the reaction CHC(O)CHC(CH)O* → CHC(O)CC(CH)O* + H* on Ir(100) | harmonic transition-state theory on RPBE//rev-vdW-DF2 (remark: the barrier may be far too high, as the top wasn't joined to the reactant; no saddle, as the path falls straight to the products) | log10 k_f(200 °C) in s⁻¹: 13.0 | log10 k_f(300 °C) in s⁻¹: 13.1 | log10 k_f(400 °C) in s⁻¹: 13.1 | base-10 logarithm of the per-site reverse rate constant in s⁻¹ at 300 °C and unit coverages: 4.0
pristine W(110), C atom (bonded to H and 2 C, and to W of the surface; one of 2 alike) of intact adsorbed (benzene)(1,3-cyclohexadiene)ruthenium, adsorbed at a surface density of 0.88 × 10¹⁴ per cm² | r2SCAN+rVV10 (remark: partly dissociated, with a bond stretched by over 18%) | C–H bond length: 1.09 Å | shortest C–C bond length: 1.48 Å | longest C–C bond: 1.49 Å | distance from adsorbate C to the bonded surface W atom: 2.28 Å | vertical position with respect to the top non-H surface atom prior to adsorption: 2.3 Å
a free-standing (100) film of 6 cation layers cut from non-polar orthorhombic (Pbcn) Hf0.5Zr0.5O2, indexed on a 4.9 × 5.7 × 5.2 Å cell, Hf and Zr in alternate planes, with 1 H2O taken up on each face per 30 Å² cell | PBEsol on r2SCAN+rVV10 geometries (remark: the same calculation in r2SCAN+rVV10 missed its lab check; the bare film is only metastable) | ΔE_ads per H2O vs. the bare slab (exothermic if negative): -1.865 eV
the gas-phase abstraction Al(C2H5)3 + H → Al(C2H4)(C2H5)2 + H2 | ωB97M-V//ωB97X-D3(BJ) (remark: this method missed its lab check on activation energies) | activation enthalpy ΔH‡ at 298 K for the doublet pathway from isolated reactants: 6.7 kJ/mol
bare Ru(0001), band of the Ru-C stretch of CH bonded to two C and Ru (mixed with the skeletal bend at CH bonded to two C and Ru; one mode per cell) at the reacting site after the step C5H5* → C5H4* + H* (earlier: Cp is adsorbed alone), 1.0 nm² cell | DFT (PBEsol) (remark: not checked against measurements; the product may have lower forms) | I_IR per cell (E ⊥ surface): 0.0 km/mol
bilayer of GaSe-type Ga2SSe (S-Ga-Ga-Se from the bottom) on GaSe with its upper layer shifted 5/12 of the cell's long diagonal from AbbA AbbA stacking, sites lettered from the bottom, anions in capitals, strained to a common lattice, AbbA BccB is at 1/3 | r2SCAN+rVV10 (remark: not checked against measurements) | sliding energy measured from the AbbA BccB registry: 8.39 meV per unit cell | van der Waals gap (distance between facing atomic planes): 3.293 Å | Δφ (electrostatic potential in vacuum, above minus below): 204.6 mV
GaAs:Zr (F-43m, N_Zr = 3.4×10²⁰ cm⁻³, 1.56% of Ga sites), neutral dopants on a regular lattice, r2SCAN cell of the dopant-free crystal, SOC off | TASK on r2SCAN geometries (remark: the same calculation in HSE06 missed its lab check) | theoretical E_g(doped) − E_g(undoped), taken between host-like band edges: 0.065 eV
mixed H/F-terminated Ge(100)-(2×1), made from the one-H-per-dimer-atom surface by replacing 0.8 H per nm² with F, reaction H(surface) + HF(g) → F(surface) + H2(g), simulation cell with a 1.28 nm² cross-section parallel to the surface | RPBE//r2SCAN+rVV10 (remark: r2SCAN+rVV10 missed its lab check on metals) | cumulative average reaction energy up to this coverage, starting from zero: -0.27 eV